Cs2Hg3F8 (C2/m) by DFT-HSE06 -> computed direct gap E_g^dir 4.00 eV, computed band gap with SOC 3.69 eV, computed spin-orbit-corrected direct band-gap energy 3.88 eV
triclinic C8H22Al2F2N2O8P2 (P-1, No. 2) by r2SCAN+rVV10 -> second-order elastic constant C45 -1.3 GPa, second-order elastic constant C46 -0.8 GPa, second-order elastic constant C56 1.2 GPa
tetragonal Zr3P (P42/n, No. 86) by DFT-r2SCAN -> Zr 4d orbital occupancy per atom 3.1, zirconium 4d band centre (filled states only, Fermi level at zero) -1.66 eV, P 3p orbital occupancy per atom 3.7, phosphorus 3p band centre (filled states only, Fermi level at zero) -4.14 eV
orthorhombic V11Pt (Immm, No. 71) by DFT-r2SCAN -> absorption cross section per unit volume of a small sphere in water from 400 to 700 nm 11 μm²/μm³, absorption cross section per unit volume of a small sphere in water from 700 to 1350 nm 4.0 μm²/μm³
rhombohedral K2UTe3O12 (R-3m, No. 166) by DFT-r2SCAN -> DOS at the Fermi level (SOC included) 0.09 per eV per atom
triclinic Ca3Cm2Sb3O14 (P-1, No. 2) by DFT-r2SCAN -> Bader partial charge averaged over Ca sites 1.62 e, mean net atomic charge of curium from Bader analysis 2.26 e, Bader partial charge averaged over Sb sites 3.09 e, Bader partial charge averaged over O sites -1.33 e
rhombohedral KTl2In3F12 (R-3m, No. 166) by r2SCAN shifted to the HSE06 gap -> n_⊥c (λ = 589 nm) 1.58, refractive index along the c axis at 589 nm 1.62
triclinic MnCr3P6Te2O24 (P1, No. 1) by r2SCAN+U -> electron density-of-states effective mass 11 m_e, CB effective density of states at 300 K 8.9e+20 per cm³, energy offset of the next same-spin conduction band 0.76 eV, energy separation to the opposite-spin conduction band minimum 0.49 eV, valence-band hole effective mass 22 m_e, DOS effective mass m*_DOS (holes) 11 m_e